We ran PBE on substitutional Ge on the As site (site 3 of 3) in triclinic Al6As3PSb2 in P1 (1 out of 6) and found that its substitutional energy is 1.4 eV.

When a slab cut parallel to the (001) plane of InO4Ta (thickness ≈ 8 Å, Se substituted for the outermost O) is calculated with HSE06@PBE, the calculated minimum direct energy gap is 1.715 eV.

We ran LDA on the (100) surface plane of TiNiSi-type CoMnSi (11.4 Å thick film) and found that its electronic density of states near the Fermi level (within about 0.2 eV) is 0.793 states/eV per atom, its spin polarisation near the Fermi level is -18.89 % and its highest spin moment of any atom is 3.697 μB.

When tetragonal N3Ta2Ti in I4/mmm is calculated with vdW-DF-cx, the electronic density of states near the Fermi level (within about 0.2 eV) is 0.419 states/eV per atom.

When a 2D sheet of AlN is calculated with r2SCAN, the highest phonon frequency at q = 0 for the cell used in the calculation is 938.1 cm⁻¹.

We ran AM05 on the (11-20) surface of CuPt-ordered InGaP2 in R3m (8.0 Å film) and found that its E_vac − E_CBM is 3.9 eV.

When the (100) surface plane of tetragonal Pb4Se5Sn in I4/mmm (6.4 Å thick film) is calculated with PBE (remark: doubtful: it includes the strain energy of another functional's geometry), the γ_surf is 0.5 J m⁻².

We ran TPSS on the (010) surface of AlBN2 in Pmc21 (10.0 Å film) (remark: doubtful: it includes the strain energy of another functional's geometry) and found that its γ_surf is 2.9 J m⁻².

We ran PBEsol on 4H-Ag in P63/mmc and found that its electronic density of states near the Fermi level (within about 0.2 eV) is 0.273 states/eV per atom and its average Fermi velocity is 13.58 10⁵ m/s.

We ran PBE on the (100) surface plane of orthorhombic As2GaIn2Sb in Imm2 (8.8 Å thick film) and found that its nearest-neighbor distance averaged over all atoms is 2.585 angstrom, its separation of the film's two opposite outermost atomic planes is 7.326 angstrom and its minimum interatomic distance is 2.469 angstrom.

We ran PBE on tetragonal Fe2Ni in I4/mmm ((001) biaxial strain, ε_∥ = -2%) and found that its lattice constant a is 2.439 angstrom and its cell length c is 11.30 angstrom.

We ran LDA on tetragonal AlCo2Nb in P4/mmm (remark: doubtful: it includes the strain energy of another functional's geometry) and found that its formation energy is -0.4 eV atom⁻¹.

We ran LDA on neutral antisite As on the Ga sublattice (next to 1 As and 3 P) in triclinic As3Ga2In4P3 in P1 (supercell size: 24 atoms, reference: pure elements) (remark: doubtful: it includes the strain energy of another functional's geometry) and found that its formation energy E_f is 1.7 eV.

When Ni2In3 in P-3m1 is calculated with LDA, the electronic density of states near the Fermi level (within about 0.2 eV) is 0.322 states/eV per atom.

We ran SevenNet-0 (machine-learned potential) on the (001) surface of rock-salt ZrN in Fm-3m (9.1 Å film) and found that its γ_surf is 1.0 J m⁻².

We ran PBEsol on monoclinic Ga2N5Sc3 in C2/m and found that its ε_s is 81.

We ran LDA on substitutional Bi on the S site (site 2 of 6) in trigonal S3SeSn2 in P3m1 (dopant: Bi, 5.56%) (remark: doubtful: the moment doesn't fit the electron count, so bands are partly filled on this k-mesh) and found that its calculated ε(lowest unoccupied) − ε(highest occupied) is 0.000 eV.

When a 2D sheet of S5Te3W4 is calculated with LDA (remark: doubtful: it includes the strain energy of another functional's geometry), the mixing energy relative to isostructural WTe2 and WS2 sheets is -33.88 meV per atom.

When the (10-10) surface of AlCu in R-3m (5.6 Å film) is calculated with PBE+rVV10L, the electronic density of states near the Fermi level (within about 0.2 eV) is 0.340 states/eV per atom.

When HfSi in P63/mmc is calculated with PBE, the electronic density of states near the Fermi level (within about 0.2 eV) is 0.329 states/eV per atom.

When the (101) surface plane of CuAl2-type AgIn2 (6.7 Å thick film) is calculated with PBE, the γ_surf is 0.5 J m⁻².

When a sheet of MgSn3O4 in Cm (1 layer) is calculated with PBE+D3 (remark: doubtful: it includes the strain energy of another functional's geometry), the formation energy is -1.4 eV atom⁻¹.

We ran LDA on a 2D sheet of orthorhombic BrGe2N in Pmn2_1 (2 ML) and found that its ionization energy is 5.7 eV.

We ran PBE on the (100) surface of RuIr6 in C2/m (12.7 Å film) and found that its calculated E_g is 0.0 eV.

We ran SevenNet-l3i5 (machine-learned potential) on a neutral As interstitial in tetragonal As3RbZn4 in P4/mmm (supercell size: 32 atoms, reference: pure elements) and found that its formation energy E_f is 1.2 eV.

We ran MACE-MPA-0 (machine-learned potential) on As substituting for S in MgCo2S4 in Fd-3m (1 in 16) and found that its substitutional energy is 0.8 eV.

When a neutral O vacancy (next to 1 Mo and 1 Re) in ReMoO6 in P4mm (32-atom cell, from the pure elements) is calculated with PBE (remark: doubtful), the formation energy E_f is 3.0 eV.

When akimotoite (MgO3Si) in R-3 is calculated with RPBE, the calculated E_g is 6.3 eV. In experiments on MgO3Si (enstatite, Pbca), the band gap is 8.8 eV (300 K, normal-incidence specular reflectance).

We ran GLLB-SC on a sheet of In2SeS in P3m1 (4 layers) and found that its electron effective mass m* is 0.20 m_0.

We ran HSE06 on a neutral In vacancy defect (site 2 of 2) in monoclinic Al2GaIn2P5 in Cm (cell size N_atoms = 30) (remark: doubtful: the moment doesn't fit the electron count, so bands are partly filled on this k-mesh) and found that its calculated largest gap near E_F is 1.034 eV, its calculated ε(lowest unoccupied) − ε(highest occupied) is 0.000 eV, its cell spin magnetic moment is 1.5 μB and its highest spin moment of any atom is 0.338 μB.

We ran PBE on the (001) surface plane of monoclinic Br2Cl3Na5 in C2/m (12.8 Å thick film) (remark: doubtful: it includes the strain energy of another functional's geometry) and found that its γ_surf is 0.2 J m⁻².

We ran SevenNet-l3i5 (machine-learned potential) on rhombohedral AlLaO6ScY in R3 and found that its bulk modulus B_0 is 154 GPa.